{"formula": "α-cristobalite SiO₂(101) surface with 4.9 single silanol groups per nm²", "case": "band of the O-C stretch of CH3 bonded to O (the lower in wavenumber of 2 such; one mode per cell) at the reacting site after the step Hf-O-H* + Ti(OMe)4 → Hf-O-Ti(OMe)3* + MeOH (earlier: HfCl4 binds at O-H and loses Cl as HCl, then H2O replaces the grafted group's Cl with OH, releasing HCl (three times)), 1.6 nm² cell", "xc": "PBEsol", "remark": "the product may have lower forms", "average length of the bonds undergoing the stretching vibration [angstrom]": 1.416}